Calculated properties

GGA-PBEsol gives the band of the Si-H stretch of SiH2 bonded to C and Si (2 modes per cell) at the reacting site after the step SiH3CH3(g) → SiH2CH3* + H* (at the two atoms of one dimer (bare Si and bare Si)) on clean (2 × 1) Si(001) surface (2.4 nm² surface cell) (remark: the product may have lower forms) an average length of the stretching bonds of 1.503 Å.
GGA-PBEsol gives the band of the Si-O stretch of OH bonded to Si (mixed with the motion of the slab's own bonds; the lower in wavenumber of 2 such; one mode per cell) on α-quartz SiO2(0001) with 9.7 geminal silanols per nm² (1.4 nm² cell) an average length of the stretching bonds of 1.649 Å.